Calculations on a Ga atom (bonded to 5 O at 1.84 to 2.08 Å) in amorphous InGaZnO4 of low density (5.24 g/cm³) (defect-free, quenched sample 4) with r²SCAN with semicore states (remark: such values missed their lab check; a learned potential made the glass) yield a ⁷¹Ga QCC (C_Q) of 11.5 MHz.